Computed values

Task: estimate the DFT-PBEsol result for CaAlNbIr2 (I-4m2).
Answer: bulk modulus B 146 GPa

Task: estimate the BEEF-vdW result for Zn4SSe2Te (Amm2, No. 38).
Answer: bulk modulus B 52 GPa

Q: What does DFT-PBEsol give for TiIrAg2 (P4/mmm)?
A: The bulk modulus B is 178 GPa.

Q: What does PET-OMat-S (machine-learned potential) give for Ta3ZrW2 (P4/mmm, No. 123)?
A: The bulk modulus B is 174 GPa.

Task: estimate the hybrid DFT (HSE06) result for YAu5 (P-62m).
Answer: bulk modulus B 117 GPa

Task: estimate the DFT-PBEsol result for Ti2TaMo3 (Cmm2, No. 35).
Answer: bulk modulus B 200 GPa

Task: estimate the DFT-PBEsol result for Zr4SnC2As (P-6m2, No. 187).
Answer: bulk modulus B 153 GPa

Q: What does DFT-PBEsol give for Y3AsBi2 (P-3m1, No. 164)?
A: The bulk modulus B is 67 GPa.

Q: What does DFT-PBEsol give for SrCaAuSb (F-43m, No. 216)?
A: The bulk modulus B is 47 GPa.

Q: What does DFT-PBEsol give for La3NiAl5 (P-62m)?
A: The bulk modulus B is 67 GPa.

Q: What does DFT-PBEsol give for Zn2Ge3O8 (C2/m, No. 12)?
A: The bulk modulus B is 161 GPa.

Q: What does PET-OMAD-S (machine-learned potential) give for Ge4SSe2Te (C2/m, No. 12)?
A: The bulk modulus B is 62 GPa.

Task: estimate the DFT-PBEsol result for Zr10AgAu (C2/m, No. 12).
Answer: bulk modulus B 105 GPa

Task: estimate the SevenNet-l3i5 (machine-learned potential) result for Li3CoO4 (Cmmm) (remark: not the ground state).
Answer: bulk modulus B 79 GPa

Task: estimate the DFT-PBEsol result for Li2HgSiSe4 (I-4).
Answer: bulk modulus B 35 GPa

Q: What does MACE-MPA-0 (machine-learned potential) give for Y2CuZn (P4/mmm, No. 123)?
A: The bulk modulus B is 64 GPa.

Task: estimate the DFT-PBEsol result for Hg3Al3S3IBr2 (P31m, No. 157).
Answer: bulk modulus B 16 GPa

Task: estimate the PET-MAD-S 1.6 (machine-learned potential) result for In4AlAs4Sb (R3m).
Answer: bulk modulus B 55 GPa

Task: estimate the DFT (r2SCAN) result for LaWO4 (Cmmm, No. 65).
Answer: bulk modulus B 174 GPa

Q: What does MACE-MPA-0 (machine-learned potential) give for calcium disulfide (CaS2) (Immm, No. 71)?
A: The bulk modulus B is 46 GPa.

Task: estimate the DFT-PBEsol result for TiTa2Nb3 (P4/mmm, No. 123).
Answer: bulk modulus B 175 GPa

Task: estimate the DFT-PBEsol result for ScNaTe2 (P-3m1, No. 164).
Answer: bulk modulus B 35 GPa

Q: What does DFT-PBEsol give for Hf2CrPd (Fm-3m, No. 225)?
A: The bulk modulus B is 168 GPa.

Task: estimate the DFT-PBEsol result for BeZn3S4 (P-43m, No. 215).
Answer: bulk modulus B 84 GPa

Q: What does EAM (force field) give for TaW2Ti (C2/m, No. 12)?
A: The bulk modulus B is 211 GPa.

Task: estimate the HSEsol result for CaYCuSi (F-43m, No. 216).
Answer: bulk modulus B 66 GPa

Task: estimate the HISS result for Cs2CaMgAs2 (P-4m2).
Answer: bulk modulus B 22 GPa

Task: estimate the PET-OMAD-S (machine-learned potential) result for GaAl3Sb4 (I-42m).
Answer: bulk modulus B 47 GPa

Task: estimate the PET-OMAD-S+D3(BJ) (machine-learned potential) result for LuScV2O8 (I-4m2, No. 119).
Answer: bulk modulus B 156 GPa

Q: What does SevenNet-l3i5 (machine-learned potential) give for TiV2Ga4 (I4/mmm, No. 139)?
A: The bulk modulus B is 127 GPa.

Q: What does DFT-PBEsol give for TaRuCu (I4mm, No. 107)?
A: The bulk modulus B is 234 GPa.

Q: What does Stillinger-Weber (force field) give for Cd4ZnS4Se (R3m)?
A: The bulk modulus B is 64 GPa.